WC predicts that the (11-20) surface of PtNiAl3 in P3m1 (4.1 Å film) has a work function of 4.57 eV. DFT (r2SCAN) predicts that a P atom occupying a S lattice site (P_S) (site 2 of 3) in monoclinic ordered ZrSnS2.5Se1.5 in No. 8 (sublattice concentration 1/10) has a lattice constant a of 13.05 Å, a lattice constant b of 7.481 Å, a lattice constant c of 7.402 Å, a mean distance from the doped site to its 3 nearest neighbours of 2.593 Å and a change in volume per atom of -0.626 %. MACE-MPA-0+D3(BJ) (machine-learned potential) predicts that tetragonal Li3AgCl3Br in No. 107 (remark: doubtful: it relaxed to a cell whose proportions differ from the given one's by over 8%) has a volume of 19.0 Å³/atom. MACE-MPA-0+D3(BJ) (machine-learned potential) gives monoclinic Bi4Se3SCl4 in No. 6 an energy of formation of -0.82 eV/atom. LAK gives the trigonal magnesium phosphide(11-20) surface in No. 164 (8.3 Å thick film) (remark: doubtful: it includes the strain energy of another functional's geometry) a surface energy of 0.90 J/m2. DFT-PBE gives the LT-TiPtGe(110) surface (12.5 Å thick film) (remark: doubtful: it includes the strain energy of another functional's geometry) a surface energy of 1.93 J/m2. Experimentally, CsI (Pm-3m) has an electron affinity of 0.1 eV. hybrid DFT (HSE06) predicts that the B2 cesium iodide(110) surface (12.7 Å thick film) has an electron affinity of 1.21 eV. PET-OMat-S (machine-learned potential) predicts that rhombohedral ordered PbS0.6Se0.4 in No. 166 has a volume of 28.2 Å³/atom. In experiments on bulk PbCO3 (Pnma), the band gap is 4.4 eV. HSE06@PBE predicts that a (010) slab of cerussite (lead carbonate) (7.9 Å thick film) has a computed smallest direct gap of 5.262 eV. PET-MAD-S 1.6 (machine-learned potential) predicts that a Nb atom occupying a W lattice site (Nb_W) in tetragonal WReO6 in No. 123 (sublattice concentration 1/4) has a substitution energy of -1.03 eV. hybrid DFT (HSE06) predicts that the (11-20) surface of Pb4CdSTe4 in R3m (8.8 Å film) has a computed band gap of 1.61 eV. In the lab, CdF2 (Fm-3m) shows an ionisation energy of 11.7 eV (photoemission threshold, UPS). DFT-PBE gives the cubic cadmium(II) fluoride(111) surface (12.7 Å thick film) an ionization energy of 8.27 eV. PET-MAD-S 1.6 (machine-learned potential) gives tetragonal Li2KAgF4 in No. 82 a shear modulus (Hill average) of 15.57 GPa, a Young's modulus (Hill average) of 41.91 GPa, a highest zone-centre vibration of the computed cell of 490.3 cm⁻¹, a Poisson's ratio (Hill average) of 0.346, a longitudinal speed of sound in a polycrystal of 4.206 km/s and a transverse speed of sound in a polycrystal of 2.043 km/s. LAK gives a neutral O interstitial in PtSn4 in C2/c (30-atom cell, Sn-rich) (remark: doubtful: it includes the strain energy of another functional's geometry) a defect formation energy of -2.13 eV. DFT (r2SCAN) gives the (11-20) surface of InAu2Bi in P-6m2 (8.8 Å film) (remark: doubtful: it includes the strain energy of another functional's geometry) a surface energy of 0.62 J/m2. DFT-PBE gives cubic Li3NbTe4 in No. 215 a volume of 36.0 Å³/atom. DFT-PBE predicts that face-centered cubic palladium has a density of states within about 0.2 eV of the Fermi level of 2.177 states/eV per atom and a mean Fermi velocity of 2.760 10⁵ m/s. DFT-PBEsol gives monoclinic ordered HfZrTa0.5Nb0.5N3 in No. 5 a volume of 11.2 Å³/atom. PBEsol+D3 gives the trigonal GaAlNP(11-20) surface in No. 156 (3.5 Å thick film) an ionization energy of 5.68 eV. SCAN predicts that monoclinic SnPbSi4C2Ge4 in No. 8 has a density of states within about 0.4 eV of the Fermi level of 0.155 states/eV per atom. rev-vdW-DF2 predicts that an Al atom occupying a Ge lattice site (Al_Ge) in orthorhombic TiGeSi in No. 44 (Al doping level: 20%) has a density of states within about 0.4 eV of the Fermi level of 0.599 states/eV per atom. BLYP predicts that the FeB-type titanium monosilicide(001) surface (9.9 Å thick film) has a work function of 3.44 eV. DFT-PBEsol predicts that the (100) surface of CrNbO4 in I-4m2 (5.8 Å film) has a density of states within about 0.2 eV of the Fermi level of 0.243 states/eV per atom, a spin polarisation near the Fermi level of 77.02 % and a largest spin moment on one atom of 2.686 μB. PET-OMat-S (machine-learned potential) predicts that orthorhombic TaNb2CN2 in No. 71 has an energy of formation of -0.84 eV/atom. HSE06@PBE gives the orthorhombic HfGeTe4(110) surface in No. 36 (3.8 Å thick film) an ionization energy of 5.43 eV. PBE0@PBE predicts that the (11-20) surface of Mg2PBr in R3m (12.7 Å film) has an electron affinity of 3.57 eV. MACE-MPA-0 (machine-learned potential) predicts that Mg3AlGaO6 in Cm has a volume of 11.3 Å³/atom. HSE03 predicts that a 2D sheet of trigonal SiSSe in No. 156 (4 monolayers) has a computed band gap of 0.52 eV. WC gives the delta-tungsten mononitride(11-20) surface (5.7 Å thick film) (remark: doubtful: it includes the strain energy of another functional's geometry) a surface energy of 1.99 J/m2. PET-OMat-S (machine-learned potential) gives the full-Heusler LiIrGa2(110) surface (6.4 Å thick film) a surface energy of 0.89 J/m2. Experimentally, CuInSe2 (chalcopyrite, I-42d) has an electron affinity of 4.7 eV. HSEsol predicts that the α-copper indium diselenide(110) surface (6.2 Å thick film) has an electron affinity of 4.32 eV. LAK gives B2 nickel monoaluminide a density of states within about 0.4 eV of the Fermi level of 0.440 states/eV per atom.